First-principles data

HSE06 hybrid DFT run on MnCu₄S₅ (I-4), +2% biaxial strain in the (001) plane, other dimensions held finished: calculated band gap = 0.00 eV
r2SCANh+SOC run on SnSi₄Ge₄C (Cm) finished: volume = 19.8 A^3/atom